aqueous [AuBr4]⁻ (square planar, singlet) was studied in ωB97M-V/SMD//B3LYP-D4 with no outer waters, where its intrinsic atomic orbital partial charge on gold equals 0.94 e and its average IAO charge per Br ligand equals -0.48 e. Within DFT-PBEsol, polar Pca2₁ ZrO₂ containing Y on 6.25% of cation sites together with compensating O-site vacancies on 1.56% of O sites (epitaxially strained to the (111) plane of the polar phase at -2% biaxial strain, in its own lowest-energy orientation, single Zr₃₀Y₂O₆₃ SQS) (remark: not checked against measurements) is found to have a computed band gap (counting any defect levels) of 3.3 eV.